| formula | symmetry | functional | remark | ΔE_mix vs. Amm2 Hf₃Nb₅N₈ and Amm2 Hf₃Nb₅C₈ [meV per atom] |
|---|---|---|---|---|
| orthorhombic Hf₃Nb₅C₅N₃ | Amm2 | PBEsol | doubtful: it includes the strain energy of another functional's geometry | -34.66 |